At the r2SCAN meta-GGA level, Co3InSnS2 (R-3m) shows a bulk modulus B of 113 GPa.
At the DFT (PBE) level, Cr<sub>3</sub>Os (Pm-3n, #223) shows a shear modulus of elasticity of 110 GPa and an elastic modulus (E) of 293 GPa.
According to r2SCAN meta-GGA, VCrBO₄ (Pnma) has a largest atomic magnetic moment of 2.41 μB, a magnetisation μ<sub>0M</sub> of 0.00 T and a magnetic energy difference ΔE = E<sub>other</sub> − E<sub>FM</sub> (lowest-energy other order) of -99 meV per magnetic atom.
According to r2SCAN+U, AgNiPdF<sub>5</sub> (Pm, #6) has a ρ of 5.66 g/cm3.